Calculated properties

gas-phase dissociation SF4Br⁺ (in loosely held pieces) → SF4 + Br⁺; ωB97M-V//ωB97X-D3(BJ) (remark: not checked against measurements); energy of dissociation at 0 K: 2.42 eV
CH3I* on Si-terminated PtSi(011) (setting with b < a < c); detailed balance with unit sticking on optB88-vdW//rev-vdW-DF2 (remark: the same calculation in rev-vdW-DF2 missed its lab check on binding energies); common logarithm of the desorption rate coefficient k_des in s⁻¹ at 200 °C: 9.4; common logarithm of the desorption rate coefficient k_des in s⁻¹ at 300 °C: 10.2; common logarithm of the desorption rate coefficient k_des in s⁻¹ at 400 °C: 10.8
amorphous mixed oxide of indium, gallium and zinc in the atomic proportions 1:4:1, Ga atom (neighbours O at 1.82, 1.84 and 1.86 Å; nearest metal Ga at 2.94 Å; 1.88 Å from the defect) with the most spin in its sphere at an O vacancy (charge +1; the missing O was bonded to 1 In and 1 Ga; nearest metals Ga at 1.9 Å, In at 1.9 Å, Ga at 2.7 Å, Zn at 3.0 Å and Ga at 3.6 Å); LAK on r2SCAN geometries (remark: a learned potential made the glass; this form is never the stable one in HSE06); s-projected atomic spin population (PAW sphere): 0.068 electrons; p component of the local spin magnetization in the PAW sphere: 0.090 electrons; d-orbital spin population in the atom's PAW sphere: 0.009 electrons
free pair of neutral sulfur and ruthenium atoms, state: lowest found, energy reference: free atoms; scalar-relativistic MP2 (remark: not checked against measurements; less sure, as one determinant describes the pair poorly); interaction energy at a separation of 0.8 Å: 279.0 eV
(111)-oriented CoSi2 with a bare surface ending in the atomic planes Si, Co, Si, surface Co atom (bonded to 7 Si, and to C of the adsorbate; 0.5 Å below the adsorbate-free surface's top heavy atom) beside reacted hexafluorobutadiene (split into C4F5 (on Co and Si) and F (on Si)), surface concentration Γ = 0.91 nm⁻²; PBEsol ΔSCF on r2SCAN+rVV10 geometries (remark: its lab check passed, but had no case like this; other products may be lower); Co 2p3/2 binding energy shift relative to the substrate peak: 0.09 eV
the reaction CC(O)CHC(CF2)O* → CHC(CF2)O* + CCO* on Cu(111); harmonic transition-state theory on optB88-vdW//rev-vdW-DF2 (remark: the same calculation in rev-vdW-DF2 missed its lab check on barriers; a lower path, on which other bonds change too, may exist); log10 of the forward rate constant in s⁻¹ at 200 °C: 5.2; log10 of the forward rate constant in s⁻¹ at 300 °C: 6.7; log10 of the forward rate constant in s⁻¹ at 400 °C: 7.7; log10 k_b (s⁻¹ per site, unit coverages) at 300 °C: 3.2
AlAs (aluminum arsenide) (space group F-43m, no. 216), tensile axis ∥ [100], all other σ_ij = 0; r2SCAN; true tensile stress σ at ε = 15%: 14.6 GPa; true tensile stress σ at ε = 17.5%: 17.0 GPa; true tensile stress σ at ε = 20%: 19.3 GPa; true tensile stress σ at ε = 22.5%: 21.4 GPa; true tensile stress σ at ε = 25%: 23.3 GPa; true tensile stress σ at ε = 27.5%: 24.7 GPa
hydroxylated (-111) face of monoclinic-phase ZrO2 bearing 4.5 bridging OH groups per square nanometer, Cl atom (in Cl2HHfO; bonded to Hf) of the adsorbed product of the step O-HfCl3* + H2O → O-HfCl2(OH)* + HCl (earlier: HfCl4 binds at O-H and loses Cl as HCl), surface concentration Γ = 0.75 nm⁻²; r2SCAN ΔSCF on r2SCAN+rVV10 geometries (remark: not checked against measurements; the product may have lower forms); Cl 2p3/2 binding energy minus that of Cl bonded to Hf in gaseous HfCl4: -3.02 eV; Cl 2p3/2 XPS shift due to initial-state effects, relative to Hf-bound Cl in HfCl4 vapor: -2.07 eV; core-hole screening part of the Cl 2p3/2 CLS relative to Cl bonded to Hf in an isolated HfCl4 molecule: -0.95 eV
gaseous n-C5H12, name: pentane; r2SCAN-D4//ωB97X-D3(BJ); AIE: 9.65 eV
gaseous GeCl2(NH2)2, name: diaminodichlorogermane; ωB97M-V//ωB97X-D3(BJ); Ge 4s character of the excess-electron orbital in the relaxed anion: 25 %; Cl 3p character of the excess-electron orbital in the relaxed anion: 25 %; Ge 4p character of the excess-electron orbital in the relaxed anion: 22 %; N 2p character of the excess-electron orbital in the relaxed anion: 22 %; contribution from outside the free atoms' occupied shells to the extra electron's orbital in the optimised anion: 5 %; r.m.s. radius of the attached electron's orbital in the geometry-optimised anion: 2.1 Å
Si4O5N2 on Si(001), Si atom (bonded to 3 N at 1.73 to 1.83 Å and 1 Si at 2.35 Å; 1.4 Å into the amorphous Si4O5N2 from the interface) in a stack; PBEsol ΔSCF on HSE06 geometries (remark: atoms' shifts narrowly missed their lab check; one small model of the interface; the frozen core made Si's shifts 12% too large in test molecules; includes this model's interface dipole); ΔE_B(Si 2p) referenced to the average line position inside the silicon: 2.32 eV; initial-state shift ΔE_B of the Si 2p level relative to its mean in the interior of the silicon: 1.38 eV; Si 2p binding-energy shift due to final-state effects (reference: average line inside the silicon): 0.94 eV
Cu(111) (clean) vs. a-Ta2O5 (4.7 OH nm⁻²), initial uptake of HfCl4 after the inhibitor acetylacetone (enol) (100 Pa; a layer with a one-molecule gap in each cell wherever it stays), precursor partial pressure 10 Pa; transition-state theory on r2SCAN+rVV10 (no better than guessing on published processes) (remark: this method missed its lab check on sticking probabilities; first steps on ideal surfaces, not a film's selectivity; one patch of a glass that a learned potential made; the slab has a lower form; this approach missed its lab check on selectivity; uptake on Cu(111) may be too high); log10 of the uptake rate ratio of Cu(111) to Ta2O5 at 150 °C: 0.0
ionizing collision of an electron with a free C6F14 molecule producing CF3CF2CF2CF2CF2CF2 + F⁺ + 2e, parent molecule: perfluorohexane; r2SCAN-D4//ωB97X-D3(BJ); thermodynamic threshold energy at 0 K: 22.66 eV
the reaction NH* + O* → OH* + N* on W(110); harmonic transition-state theory on RPBE//rev-vdW-DF2; common logarithm of the rate constant of the forward reaction in s⁻¹ per site, at 200 °C and unit coverages: -3.5; common logarithm of the rate constant of the forward reaction in s⁻¹ per site, at 300 °C and unit coverages: -0.6; common logarithm of the rate constant of the forward reaction in s⁻¹ per site, at 400 °C and unit coverages: 1.4; log10 k_b (s⁻¹ per site, unit coverages) at 300 °C: 8.3
amorphous In-Ga-Zn oxide (In:Ga:Zn = 2:1:2), Ga atom (with a share of the trapped electrons; neighbours O at 1.90, 1.93, 1.93 and 2.11 Å; nearest metal Zn at 2.52 Å; 1.67 Å from the defect) at an O vacancy (charge 0; the missing O was bonded to 1 In, 1 Ga and 2 Zn; nearest metals Zn at 1.5 Å, Ga at 1.7 Å, In at 1.9 Å, Zn at 2.6 Å and Zn at 3.6 Å); LAK on r2SCAN geometries (remark: such values missed their lab check; a learned potential made the glass); ⁷¹Ga quadrupole coupling constant (C_Q): 11.3 MHz; quadrupolar asymmetry parameter η_Q: 0.70
the aqueous cleavage of the Si-Si bond of Si(SiH3)2(OH)-SiH3 (a cluster model of silicon) by NH2O⁻, 3 further explicit waters, etchant at 1 mol/L, associative path; LC-ωPBE-D3(BJ)/SMD//B3LYP-D4 (remark: this method missed its lab check); G_rel of the product complex (25 °C, reference: infinitely separated reactants): -84.1 kJ mol⁻¹